At the PBE level, MnReNi4In2 (space group P4/mmm) (remark: doubtful: the cell and its end members may not have kept one structure) shows an energy of mixing from MnNi2In and ReNi2In in the Fm-3m structure of -35.61 meV/atom. At the PBE level, MnRe3Ni8In4 (space group Pm-3m) (remark: doubtful: the cell and its end members may not have kept one structure) shows an energy of mixing from MnNi2In and ReNi2In in the Fm-3m structure of -20.10 meV/atom.